Computed values

r2SCAN on HSE06 geometries predicts that Ga on Hf's site next to Ta on Hf's site in HfZrO4 in Pc (polar orthorhombic phase, Hf and Zr in alternate (001) planes, charge -1, spin 1/2, about C1 symmetry, nucleus: Zr with 7 O at 2.08 to 2.29 Å, 3.39 Å from the atom with the most spin) (remark: not checked against measurements) has a quadrupole coupling eQVzz/h of ⁹¹Zr of 27.6 MHz.

PBEsol on HSE06 geometries predicts that Mn at the Zr position (MnZr) in m-zirconium dioxide (charge -2, spin 5/2, about C1 symmetry, nucleus: Zr with 7 O at 1.97 to 2.33 Å, 3.85 Å from the atom with the most spin) (remark: not checked against measurements) has a quadrupole coupling eQVzz/h of ⁹¹Zr of -21.7 MHz.